HSE06 hybrid DFT run on In5Te2Se2S (R3m), (11-20) face, 8.3 Å slab finished: E_vac − EF = 4.39 eV
DFT (PBEsol) run on EuHg (Pm-3m), (110) face, 8.1 Å slab finished: E_surf = 0.74 J/m²
DFT (PBEsol) run on NbMoN (P3m1) finished: Debye characteristic temperature from elastic data = 475.9 K
r2SCAN+rVV10 run on Sr2Au3Ga6 (P-62m), (10-10) surface, 13.6 Å film (remark: doubtful: it includes the strain energy of another functional's geometry) finished: E_surf = 0.99 J/m²
r2SCAN meta-GGA run on Pt5Cu (P4/mmm), (110) face, 3.9 Å slab finished: E_vac − EF = 5.66 eV
DFT (PBEsol) run on HgZn3Te4 (Cm), (010) face, 6.5 Å slab finished: CBM depth below vacuum = 3.74 eV
r2SCAN meta-GGA run on Ba8Pt3Pd2 (C2/m) finished: D(E) averaged from about 0.4 eV below to about 0.4 eV above EF = 0.514 states/eV per atom
HISS run on PdSn4 (P4/nbm) finished: calculated VBM–CBM gap = 0.00 eV